When Ag2Mg3Sc (Pmc2_1, no. 26) is calculated with r2SCAN meta-GGA, the ħω_p (intraband, unscreened) is 3.51 eV, the minimum unscreened plasma energy over polarizations is 2.61 eV, the lowest plasmon frequency is 11.23 eV, the quasi-static Q_LSPR (−ε1/ε2) at 633 nm is 0.78, the percentage of solar radiation absorbed by an opaque slab is 29 % and the T_vis of a 10 nm film is 25 %.